| Crystal | Space group | Case | Theory | Remark | ΔE_f [eV per atom] |
|---|---|---|---|---|---|
| TaNb2Ru3 | P4/mmm | - | PBE | - | -0.24 |
| Zr₂NbCN₂ | Immm | - | r2SCAN | doubtful: it includes the strain energy of another functional's geometry | -1.47 |
| Pb2SbNbO6 | Amm2 | - | PBEsol | - | -1.77 |
| PbSi₄ | R3m | - | WC | - | 0.28 |
| ordered Ge₀.₂₅Si₀.₇₅C | Pm | - | RPBE | doubtful: it includes the strain energy of another functional's geometry | 0.65 |
| ZnPbSeTe | P3m1 | - | PET-MAD-S 1.6 (machine-learned potential) | - | -0.50 |
| SnCo₂Ag | F-43m | - | PBE | - | 0.33 |
| VTi₂HfO₈ | P2 | - | LDA | - | -3.27 |
| MnP-type NiGe | - | - | PBE | doubtful: it includes the strain energy of another functional's geometry | -0.28 |
| Ti₂HfBa₃O₉ | P4mm | - | LAK | doubtful: it includes the strain energy of another functional's geometry | -3.52 |
| ordered Cd₀.₅Zn₀.₅O | P3m1 | - | LDA | doubtful: it includes the strain energy of another functional's geometry | -1.29 |
| ordered Hf₀.₅Ti₀.₅Ga₂ | Pmmm | - | PET-OMat-S (machine-learned potential) | - | -0.29 |
| Cu₅Li | P6/mmm | - | r2SCAN | - | 0.04 |
| TiFeLa₂S₆ | Fm-3m | - | LDA | doubtful: it includes the strain energy of another functional's geometry | -1.56 |
| Al₂PdLi | Fm-3m | - | PBEsol | - | -0.65 |
| Ge₂BiGaTe₅ | P3m1 | ordering with P3m1 symmetry, 10% of pairs unlike | SCAN | doubtful: it includes the strain energy of another functional's geometry | -0.08 |